DFT results

diffusion of the pair of substitutional Ru and a vacancy on Ni sites along the (110) twin boundary in MnP-type NiSi; DFT-r2SCAN (remark: not checked against measurements); segregation energy relative to the same defect in bulk NiSi (negative = favourable) -0.57 eV